CuMg2AlS4 in Pmn2_1 by an optimally tuned hybrid (PBE-based) => tuned short-range Hartree–Fock exchange fraction 27.1 %, Wannier function spread (tuning orbital) 4.47 Å²